First-principles data

1. amorphous Te0.54Sb0.36Ge0.1: r²SCAN+rVV10 (remark: a learned potential made the glass) density 5.778 g cm⁻³, Young's modulus of elasticity 21.8 GPa, average coordination number Z 2.77, mean bond distance 2.847 Å, energy of formation ΔEf 0.0253 eV per atom
2. amorphous aluminum silicon yttrium oxynitride (Al0.68Si0.2Y0.12O1.328N0.181): r²SCAN+rVV10 (remark: a learned potential made the glass) density 3.257 g cm⁻³, Young's modulus of elasticity 127 GPa, mean cation coordination number 4.55, mean bond distance 1.871 Å, energy of formation ΔEf -2.98 eV per atom
3. amorphous Bi70Nb14Ta9Ti7 oxide: r²SCAN+rVV10 (remark: a learned potential made the glass) density 7.756 g cm⁻³, Young's modulus of elasticity 53.5 GPa, mean cation coordination number 5.45, mean bond distance 2.199 Å, energy of formation ΔEf -1.96 eV per atom
4. amorphous As0.3Te0.26Si0.24Se0.2: r2SCAN (remark: a learned potential made the glass) zero-frequency dielectric constant 11.1